Computed values

Formula, Symmetry, Case, Theory, Remark, Result
chalcostibite CuSbS₂, -, "-2.4% [010] uniaxial strain, lateral dimensions fixed", hybrid DFT (HSE06), -, lowest optical phonon at the zone centre (negative if imaginary) 33.68 cm⁻¹
orthorhombic HgCd₂STe₂, Imm2, -, LAK, -, calculated smallest direct gap 0.613 eV
trigonal Zn₃CdMg₂Te₆, P3m1, -, PET-OMat-S (machine-learned potential), -, volume 32 Å³ per atom
Ca8CoPt, Fm-3m, -, hybrid DFT (HSE06), -, density of states within about 0.4 eV of the Fermi level 0.546 states/eV per atom; shear modulus (Hill average) 15.82 GPa; Young's modulus (Hill average) 39.86 GPa; highest zone-centre vibration of the computed cell 228.9 cm⁻¹; Poisson's ratio (Hill average) 0.260; longitudinal speed of sound in a polycrystal 4.250 km/s
CaAuBi, P63mc, on the lattice of CaAuSb, EV93, -, calculated band gap 0.0 eV
trigonal Ag₂Cu₃Ni, P-3m1, -, MACE-MPA-0 (machine-learned potential), without LO-TO splitting, top optical phonon 245 cm⁻¹
ZrNbGe2Sb2, P4mm, -, PET-OMat-S (machine-learned potential), -, energy of formation -0.5 eV per atom
tetragonal Mg₂Zn, I4/mcm, -, DFT (r2SCAN), -, lowest optical phonon at the zone centre (negative if imaginary) 117.1 cm⁻¹
Sr2AgAuO4, C2/m, +1% biaxial strain in the (100) plane, hybrid DFT (HSE06), -, volume 16 Å³ per atom
tetragonal Ag₃PS₄, I-42m, -, DFT-PBEsol, -, energy of formation -0.2 eV per atom
monoclinic SnRb₂F₂Cl₄, C2/m, keeping the Rb₂GeF₂Cl₄ lattice, BEEF-vdW, -, calculated smallest direct gap 3.059 eV
tetragonal ZnLi₃, I4/mmm, -, DFT (r2SCAN), -, volume 16 Å³ per atom
tetragonal ZnAuCuSiSe₄, I-4, -, r²SCAN+SOC, -, hole mass (harmonic mean over directions) 0.234 m_e
Te, P3121, +3% shear strain between [0001] and [1-100], DFT-PBEsol, doubtful: it relaxed to a cell whose proportions differ from the given one's by over 8%, energy relative to the unstrained cell 4.311 meV/atom; shear stress 1.467 GPa
hexagonal Cu₃Nb, P6₃/mmc, -, PET-OMat-S (machine-learned potential), -, volume 14 Å³ per atom
rhombohedral AlScGa₆O₁₂, R-3, -, BEEF-vdW, -, elastic Debye temperature 532.9 K